Calculated properties

Crystal, Case, Functional, Remark, NQCC C_Q for ¹⁷O [MHz]
amorphous-phase InGaZnO4, "O atom (bonded to 2 In and 1 Ga at 1.85 to 2.19 Å) (the lower in coupling of 2 such), defect-free, melt-quenched sample 1", r2SCAN with semicore states, such values missed their lab check; a learned potential made the glass, 4.12